Simulation summary

We ran r2SCAN+rVV10 on the reaction O-H* + O-Hf(C5H5)(NMe2)2* → (O)2Hf(C5H5)(NMe2)* + HNMe2 (later ligand exchange; following O-H* + HfCp(NMe2)3 → O-Hf(C5H5)(NMe2)2* + HNMe2; the grafted Hf is bonded to one O of the surface) on amorphous SiO2 with 4.1 OH per nm² (1.45 nm² cell) (remark: one patch of a glass that a learned potential made) and found that its length of the newly formed Hf-O bond in the product is 2.02 angstrom.